Computed values

cubic boron arsenide, substitutional La on the B site (La_B), neutral, La relaxed off-center
functional: r²SCAN
remark: its structure depends on the supercell's size
displacement of La from the lattice site: 0.92 Å

amorphous InGaZnO4 of low density (4.75 g/cm³), In atom (neighbours O at 2.05, 2.13, 2.13, 2.15 and 2.20 Å; nearest metal Zn at 2.92 Å; 4.19 Å from the defect) at an O vacancy (charge +1; the missing O was bonded to 2 In, 1 Ga and 1 Zn; nearest metals Ga at 2.1 Å, In at 2.1 Å, Zn at 2.6 Å, In at 2.6 Å and Zn at 3.5 Å)
functional: r²SCAN
remark: a learned potential made the glass; this form is never the stable one in HSE06
net s spin on the atom (in its PAW sphere): 0.003 electrons
net p spin on the atom (in its PAW sphere): 0.000 electrons
net d spin on the atom (in its PAW sphere): 0.000 electrons

[Fe(C₂F₃O₂)(H₂O)₅]²⁺(aq), octahedral, sextet, ligand bound by 1 carboxyl O; ligand, in any protonation state: trifluoroacetate
functional: ωB97M-V/SMD//B3LYP-D4 with no outer waters
HOMO energy: -11.495 eV
LUMO energy (may be a diffuse state): -2.378 eV
continuum solvation energy: -1016.0 kJ/mol
dipole moment (about the center of mass): 29.10 D

Te-site Ga in free-standing 2H-MoTe₂ single layer
functional: HSE06
remark: a lower bound, as the guest's own compounds aren't counted; not checked against measurements
formation energy when neutral (Mo-rich, with Ga from solid Ga): 1.57 eV
formation energy when neutral (Te-rich, with Ga from solid Ga): 2.07 eV